Calculated properties

Formula  Case  Method  Remark  Thermochemical threshold energy at 0 K [eV]
the gas-phase dissociative electron attachment e⁻ + C2F3Br → CF2CBr⁻ + F  parent molecule: bromotrifluoroethylene  ωB97M-V//ωB97X-D3(BJ)  not checked against measurements  2.47
the gas-phase ion-pair formation e⁻ + CHF2CF2 → C2F4⁺ + H⁻ + e⁻  parent molecule: 1,1,2,2-tetrafluoroethyl radical  ωB97M-V//ωB97X-D3(BJ)  not checked against measurements; unsure, as CCSD(T) disagrees  11.09
gas-phase electron-impact dissociative ionization e + TiCl3I → TiCl3⁺ + I + 2e  -  ωB97M-V//ωB97X-D3(BJ)  not checked against measurements  11.20
electron-impact fragmentation of FeCl(CO)4 gas into the anion FeCl(CO)3⁻ and the cation CO⁺  -  ωB97M-V//ωB97X-D3(BJ)  not checked against measurements; the double hybrid and the other functionals disagree  12.57
the gas-phase dissociative electron attachment e⁻ + (CF3)2CHOH → CF3CH(O)CF3⁻ + H  parent molecule: hexafluoroisopropanol  CCSD(T)//ωB97X-D3(BJ)  not checked against measurements  1.31
gas-phase electron-impact dissociative ionization AsO2Cl + e⁻ → Cl⁺ + AsO2 + 2e⁻  -  CCSD(T)//ωB97X-D3(BJ)  not checked against measurements  15.55
gas-phase dissociative ionization e⁻ + ZrCpCl2 → ZrCl2 + Cp⁺ + 2 e⁻  -  PBE0-D3(BJ)//ωB97X-D3(BJ)  not checked against measurements  12.95
dissociative (e,2e) ionization of gas-phase CF3NO to NO⁺ and neutral CF3  parent molecule: trifluoronitrosomethane  CCSD(T)//ωB97X-D3(BJ)  -  10.92